First-principles data

Compound, Functional, Specific GB resistivity γ [fΩ m²]
Σ13(510) grain boundary in Mo with S in hole 1 and its tight atom taken out, "LDA (SIESTA, on a learned potential's structure, single-ζ)", 1.201
"a Σ3 twist (110) grain boundary in Cu, second form, with its tight atom taken out", "LDA (SIESTA, on a learned potential's structure, single-ζ)", 0.2366
a Σ7(123) grain boundary in Mo with its roomy atom taken out and its tight atom taken out, "LDA (SIESTA, unrelaxed, minimal basis)", 0.816
variant 2 of the Ru (11-24) GB, "LDA (SIESTA, unrelaxed, minimal basis)", 0.5224
Σ27(115) grain boundary in Cu with S at interstitial site 1, "LDA (CP2K, on a learned potential's structure)", 0.6236
(10-11) GB in Ru with S substituting for Ru at the site of large Voronoi volume, "LDA (CP2K, on a learned potential's structure)", 0.648
2-fold supercell of the (10-11) grain boundary in ruthenium with oxygen atoms in interstices 1 and 2, "LDA (SIESTA, on a learned potential's structure, single-ζ)", 0.7424